Calculations on an O atom (neighbours Ga at 1.93 Å (which has 4 O), Zn at 1.97 Å (4 O), Ga at 2.01 Å (5 O), Zn at 2.19 Å (5 O)) in amorphous multicomponent oxide with In, Ga and Zn cations in a mole ratio of 2:1:3 (quenched sample no. 2, free of defects, convolved with a 1 eV broadening function, energies calibrated on the observed peak of ZnO) with r2SCAN with a full core hole (remark: not checked against measurements; a learned potential made the glass) yield a σ_peak (O K-edge absorption, 1st of 2 peaks) of 1.77 Mb and a σ_peak (O K-edge, 2nd of 2 peaks) of 0.70 Mb.
Calculations on the mean spectrum of 8 random O atoms in amorphous gallium-zinc oxide (1:2 Ga:Zn) (quenched sample no. 4, free of defects, convolved with a 1 eV broadening function, energies calibrated on the observed peak of ZnO) with r2SCAN with a full core hole (remark: not checked against measurements; a learned potential made the glass) yield an O K-edge XANES peak cross-section (only peak) of 1.05 Mb.
Calculations on an O atom (neighbours Ga at 1.83 Å (which has 4 O), Ga at 1.88 Å (5 O), In at 2.14 Å (5 O)) in amorphous multicomponent oxide with In, Ga and Zn cations in a mole ratio of 1:4:1 (quenched sample no. 2, free of defects, convolved with a 1 eV broadening function, energies calibrated on the observed peak of ZnO) with r2SCAN with half a core hole (remark: not checked against measurements; a learned potential made the glass) yield a σ_peak (O K-edge absorption, 1st of 5 peaks) of 1.11 Mb, a σ_peak (O K-edge, 2nd of 5 peaks) of 0.78 Mb, an O K-edge absorption cross section at the 3rd of 5 peaks of 0.99 Mb, a peak absorption cross section σ_peak at the oxygen K edge (4th peak out of 5) of 0.64 Mb and a peak absorption cross section σ_peak at the oxygen K edge (5th peak out of 5) of 0.51 Mb.
With r2SCAN with a full core hole, we obtain for an O atom (neighbours Ga at 1.85 Å (which has 4 O), Ga at 1.88 Å (4 O), In at 2.20 Å (6 O)) in reduced-density amorphous InGaZnO4 (ρ = 4.75 g cm⁻³) (quenched sample no. 6, free of defects, convolved with a 1 eV broadening function, energies calibrated on the observed peak of ZnO) (remark: not checked against measurements; a learned potential made the glass) a σ_peak (O K-edge absorption, 1st of 2 peaks) of 1.14 Mb and a σ_peak (O K-edge, 2nd of 2 peaks) of 0.90 Mb.